Simulation summary

RPBE//rev-vdW-DF2 run on reaction Ti(C6H6)2(g) + SiH3CH3(g) → TiSi(s) + 19/9 C6H6(g) + 2 H2(g) + 1/3 CH4(g) (remark: this method missed its lab check, putting depositions too far uphill) finished: electronic energy change of the reaction, ΔE = -1.48 eV, ΔG_rxn (200 °C, each gas at 1 bar) = -2.90 eV, ΔG_rxn (300 °C, each gas at 1 bar) = -3.16 eV, ΔG_rxn (400 °C, each gas at 1 bar) = -3.43 eV
r2SCAN+rVV10//rev-vdW-DF2 run on the reaction W(CH3)6(g) + 3 CH3CH(CH3)OH(g) → W(s) + 3 CH3C(CH3)O(g) + 6 CH4(g) (remark: this method missed its lab check, putting depositions too far uphill) finished: electronic energy change of the reaction, ΔE = -4.93 eV, ΔG_rxn (200 °C, each gas at 1 bar) = -8.60 eV, ΔG_rxn (300 °C, each gas at 1 bar) = -9.29 eV, ΔG_rxn (400 °C, each gas at 1 bar) = -9.97 eV
RPBE//rev-vdW-DF2 run on the reaction Mo(N(CH3)2)4(g) + 4 BH3(g) → Mo(s) + 4 BH2N(CH3)2(g) + 2 H2(g) (remark: this method missed its lab check, putting depositions too far uphill) finished: electronic energy change of the reaction, ΔE = -8.08 eV, ΔG_rxn (200 °C, each gas at 1 bar) = -8.28 eV, ΔG_rxn (300 °C, each gas at 1 bar) = -8.35 eV, ΔG_rxn (400 °C, each gas at 1 bar) = -8.43 eV
rev-vdW-DF2 run on reaction MoO2Br2(g) + 5 Si2Cl6(g) + 2 H2(g) → MoSi2(s) + 1/2 SiBr4(g) + 15/2 SiCl4(g) + 2 H2O(g) (remark: this method missed its lab check, putting depositions too far uphill) finished: electronic energy change of the reaction, ΔE = -2.62 eV, ΔG_rxn (200 °C, each gas at 1 bar) = -3.30 eV, ΔG_rxn (300 °C, each gas at 1 bar) = -3.48 eV, ΔG_rxn (400 °C, each gas at 1 bar) = -3.64 eV
rev-vdW-DF2 run on reaction Co(EtCp)2(g) + 14 HCOOH(g) → Co(s) + 28 CO(g) + 23 H2(g) (remark: this method missed its lab check, putting depositions too far uphill) finished: electronic energy change of the reaction, ΔE = 34.96 eV, ΔG_rxn (200 °C, each gas at 1 bar) = 5.18 eV, ΔG_rxn (300 °C, each gas at 1 bar) = 0.22 eV, ΔG_rxn (400 °C, each gas at 1 bar) = -4.77 eV
rev-vdW-DF2 run on the reaction Co(iPr-dad)2(g) + 2/3 Si3H8(g) → CoSi2(s) + 2 iPr-dad(g) + 8/3 H2(g), iPr-dad: 1,4-diisopropyl-1,4-diazabutadiene (remark: this method missed its lab check, putting depositions too far uphill) finished: electronic energy change of the reaction, ΔE = -1.34 eV, ΔG_rxn (200 °C, each gas at 1 bar) = -3.32 eV, ΔG_rxn (300 °C, each gas at 1 bar) = -3.69 eV, ΔG_rxn (400 °C, each gas at 1 bar) = -4.06 eV
rev-vdW-DF2 run on the reaction 9 Cu(P(CH3)3)(acac)(g) + 13 Al(C2H5)3(g) → Cu9Al4(s) + 9 Al(C2H5)2(acac)(g) + 9 P(CH3)3(g) + 21 C2H4(g) + 21/2 H2(g), acac: acetylacetonate (remark: this method missed its lab check, putting depositions too far uphill) finished: electronic energy change of the reaction, ΔE = -5.41 eV, ΔG_rxn (200 °C, each gas at 1 bar) = -23.95 eV, ΔG_rxn (300 °C, each gas at 1 bar) = -27.16 eV, ΔG_rxn (400 °C, each gas at 1 bar) = -30.33 eV
optB88-vdW//rev-vdW-DF2 run on reaction of ZrI₄(g) with 2 SiHCl₃(g) and 4 H₂(g) to give ZrSi₂(s), 6 HCl(g) and 4 HI(g) (remark: this method missed its lab check, putting depositions too far uphill) finished: electronic energy change of the reaction, ΔE = 8.20 eV, ΔG_rxn (200 °C, each gas at 1 bar) = 6.09 eV, ΔG_rxn (300 °C, each gas at 1 bar) = 5.68 eV, ΔG_rxn (400 °C, each gas at 1 bar) = 5.27 eV
rev-vdW-DF2 run on reaction Zr(N(CH3)2)3Cp(g) + 2 [AlI3]2(g) + 13/2 H2(g) → ZrAl3(s) + AlHI2(g) + 3 CH3NCH2(g) + 5/2 C2H4(g) + 10 HI(g) (remark: this method missed its lab check, putting depositions too far uphill) finished: electronic energy change of the reaction, ΔE = 15.53 eV, ΔG_rxn (200 °C, each gas at 1 bar) = 9.52 eV, ΔG_rxn (300 °C, each gas at 1 bar) = 8.39 eV, ΔG_rxn (400 °C, each gas at 1 bar) = 7.27 eV
rev-vdW-DF2 run on reaction of TaBr₅(g) with 9/2 SiH₂Cl₂(g) to give TaSi₂(s), 5/2 SiBr₂(g) and 9 HCl(g) (remark: this method missed its lab check, putting depositions too far uphill) finished: electronic energy change of the reaction, ΔE = 8.73 eV, ΔG_rxn (200 °C, each gas at 1 bar) = 4.65 eV, ΔG_rxn (300 °C, each gas at 1 bar) = 3.85 eV, ΔG_rxn (400 °C, each gas at 1 bar) = 3.06 eV
r2SCAN+rVV10//rev-vdW-DF2 run on reaction Ru(dmbd)(CO)3(g) + 5/4 CH3OH(g) → Ru(s) + 5/4 dmbd(g) + 3/2 CO2(g) + 5/4 HCHO(g), dmbd: 2,3-dimethylbutadiene (remark: this method missed its lab check, putting depositions too far uphill) finished: electronic energy change of the reaction, ΔE = 0.65 eV, ΔG_rxn (200 °C, each gas at 1 bar) = -0.52 eV, ΔG_rxn (300 °C, each gas at 1 bar) = -0.73 eV, ΔG_rxn (400 °C, each gas at 1 bar) = -0.94 eV
RPBE//rev-vdW-DF2 run on PtF₆/HCHO process for Pt, PtF₆(g) + 3 HCHO(g) → Pt(s) + 3 CO(g) + 6 HF(g) (remark: this method missed its lab check, putting depositions too far uphill) finished: electronic energy change of the reaction, ΔE = -7.53 eV, ΔG_rxn (200 °C, each gas at 1 bar) = -10.95 eV, ΔG_rxn (300 °C, each gas at 1 bar) = -11.64 eV, ΔG_rxn (400 °C, each gas at 1 bar) = -12.33 eV
r2SCAN+rVV10//rev-vdW-DF2 run on Ni(CH₂CHCH₂)₂ (g) + 12 O₃ (g) = Ni (s) + 6 CO₂ (g) + 5 H₂ (g) + 12 O₂ (g) (remark: this method missed its lab check, putting depositions too far uphill) finished: electronic energy change of the reaction, ΔE = -45.59 eV, ΔG_rxn (200 °C, each gas at 1 bar) = -52.43 eV, ΔG_rxn (300 °C, each gas at 1 bar) = -53.74 eV, ΔG_rxn (400 °C, each gas at 1 bar) = -55.03 eV
optB88-vdW//rev-vdW-DF2 run on the reaction Ir(MeCp)(chd)(g) + 9/4 N2H4(g) → Ir(s) + C6H6(g) + 9/2 HCN(g) + 15/4 H2(g) + 3/2 CH4(g), chd: 1,3-cyclohexadiene (remark: this method missed its lab check, putting depositions too far uphill) finished: electronic energy change of the reaction, ΔE = 2.39 eV, ΔG_rxn (200 °C, each gas at 1 bar) = -4.06 eV, ΔG_rxn (300 °C, each gas at 1 bar) = -5.14 eV, ΔG_rxn (400 °C, each gas at 1 bar) = -6.23 eV
optB88-vdW//rev-vdW-DF2 run on overall reaction 10 Ti(CH₃)Cl₃(g) + 2 SiHCl₃(g) + 4 H₂(g) ⟶ TiSi₂(s) + 9 TiCl₄(g) + 10 CH₄(g) (remark: this method missed its lab check, putting depositions too far uphill) finished: electronic energy change of the reaction, ΔE = -10.54 eV, ΔG_rxn (200 °C, each gas at 1 bar) = -10.13 eV, ΔG_rxn (300 °C, each gas at 1 bar) = -10.23 eV, ΔG_rxn (400 °C, each gas at 1 bar) = -10.29 eV
RPBE//rev-vdW-DF2 run on reaction 1/3 [CuCl]3(g) + 1/2 CH3CH2OH(g) → Cu(s) + 1/2 CH3CHO(g) + HCl(g) (remark: this method missed its lab check, putting depositions too far uphill) finished: electronic energy change of the reaction, ΔE = 0.38 eV, ΔG_rxn (200 °C, each gas at 1 bar) = -0.14 eV, ΔG_rxn (300 °C, each gas at 1 bar) = -0.22 eV, ΔG_rxn (400 °C, each gas at 1 bar) = -0.30 eV
RPBE//rev-vdW-DF2 run on reaction 3 MoO2Cl2(g) + 4 (CH3)2NNH2(g) → MoN(s) + 2 MoOCl3(g) + 4 HCN(g) + 4 CO(g) + 14 H2(g) + 3/2 N2(g) (remark: this method missed its lab check, putting depositions too far uphill) finished: electronic energy change of the reaction, ΔE = 11.75 eV, ΔG_rxn (200 °C, each gas at 1 bar) = -3.83 eV, ΔG_rxn (300 °C, each gas at 1 bar) = -6.36 eV, ΔG_rxn (400 °C, each gas at 1 bar) = -8.93 eV
rev-vdW-DF2 run on the reaction 5 Ti(CH3)Cl3(g) + 54 SiH2I2(g) → Ti5Si3(s) + 36 SiHI3(g) + 15 SiH3Cl(g) + 11 H2(g) + 5 CH4(g) (remark: this method missed its lab check, putting depositions too far uphill) finished: electronic energy change of the reaction, ΔE = -3.98 eV, ΔG_rxn (200 °C, each gas at 1 bar) = -5.48 eV, ΔG_rxn (300 °C, each gas at 1 bar) = -5.81 eV, ΔG_rxn (400 °C, each gas at 1 bar) = -6.22 eV
optB88-vdW//rev-vdW-DF2 run on reaction 5 MoBr4(g) + 29/3 SiH3CH3(g) → Mo5Si3(s) + 20/3 SiBr3CH3(g) + 13 H2(g) + 3 CH4(g) (remark: this method missed its lab check, putting depositions too far uphill) finished: electronic energy change of the reaction, ΔE = -14.97 eV, ΔG_rxn (200 °C, each gas at 1 bar) = -17.85 eV, ΔG_rxn (300 °C, each gas at 1 bar) = -18.40 eV, ΔG_rxn (400 °C, each gas at 1 bar) = -18.97 eV
optB88-vdW//rev-vdW-DF2 run on reaction Ni(EtCp)2(g) + SiH3N(CH3)2(g) → NiSi(s) + 2 cyclo[C(CHCH3)CHCHCHCH](g) + CH3NCH2(g) + 3 H2(g) (remark: this method missed its lab check, putting depositions too far uphill) finished: electronic energy change of the reaction, ΔE = 1.81 eV, ΔG_rxn (200 °C, each gas at 1 bar) = -1.24 eV, ΔG_rxn (300 °C, each gas at 1 bar) = -1.77 eV, ΔG_rxn (400 °C, each gas at 1 bar) = -2.30 eV